{"formula": "trigonal Te", "sg": "P3₁21, #152", "case": "+2.4% (0001) biaxial strain", "xc": "PBE+D3(BJ)", "lattice strain perpendicular to the (0001) planes [%]": -1.829}
{"formula": "In8N5P3", "sg": "P3m1", "case": "-3% biaxial strain in the (0001) plane", "xc": "PBE", "lattice strain perpendicular to the (0001) planes [%]": 2.140}
{"formula": "ZrW₃S₄Se₄", "sg": "P6̄m2, #187", "case": "+1.2% (0001) biaxial strain", "xc": "PBE+D3(BJ)", "lattice strain perpendicular to the (0001) planes [%]": -0.523}
{"formula": "Ti₂AlCuO₆", "sg": "R3, #146", "case": "+2.4% (0001) biaxial strain", "xc": "r2SCAN", "lattice strain perpendicular to the (0001) planes [%]": -1.756}
{"formula": "Al₅Ga₅C₆As₂", "sg": "P3m1, #156", "case": "+1% (0001) biaxial strain", "xc": "PBEsol", "lattice strain perpendicular to the (0001) planes [%]": -0.439}
{"formula": "rhombohedral MoS₂", "case": "-1.5% (0001) biaxial strain", "xc": "PBE+D3(BJ)", "lattice strain perpendicular to the (0001) planes [%]": 0.805}
{"formula": "ordered Si₀.₅Ge₀.₁₂₅Sn₀.₃₇₅", "sg": "R3m, #160", "case": "-1.6% (0001) biaxial strain", "xc": "PBEsol", "lattice strain perpendicular to the (0001) planes [%]": 0.970}
{"formula": "4H-SiC", "case": "-1.2% (0001) biaxial strain", "xc": "PBE", "lattice strain perpendicular to the (0001) planes [%]": 0.234}
{"formula": "ordered In₀.₇₅Ga₀.₂₅P", "sg": "R3m, #160", "case": "-0.8% (0001) biaxial strain", "xc": "PBEsol", "lattice strain perpendicular to the (0001) planes [%]": 0.459}
{"formula": "GaInCu₂O₄", "sg": "P3̄m1, #164", "case": "+2.4% (0001) biaxial strain", "xc": "PBE", "lattice strain perpendicular to the (0001) planes [%]": -1.239}
{"formula": "Ga3AlN3Sb", "sg": "P3m1", "case": "+3% biaxial strain in the (0001) plane", "xc": "rev-vdW-DF2", "lattice strain perpendicular to the (0001) planes [%]": -0.834}
{"formula": "Ga3Al2Sb5", "sg": "R3m", "case": "+3% biaxial strain in the (0001) plane", "xc": "PBE", "lattice strain perpendicular to the (0001) planes [%]": -1.325}
{"formula": "Zn₆S₅Se", "sg": "P3m1, #156", "case": "-0.75% (0001) biaxial strain", "xc": "PBEsol", "lattice strain perpendicular to the (0001) planes [%]": 0.486}
{"formula": "SnTiS₄", "sg": "P3̄m1, #164", "case": "-1.2% (0001) biaxial strain", "xc": "PBE+D3(BJ)", "lattice strain perpendicular to the (0001) planes [%]": 0.746}
{"formula": "ordered SnS₁.₅Se₀.₅", "sg": "P3m1, #156", "case": "-2% (0001) biaxial strain", "xc": "PBE+D3(BJ)", "lattice strain perpendicular to the (0001) planes [%]": 1.558}
{"formula": "NiPd", "sg": "R3̄m, #166", "case": "-0.75% (0001) biaxial strain", "xc": "PBE", "lattice strain perpendicular to the (0001) planes [%]": 0.563}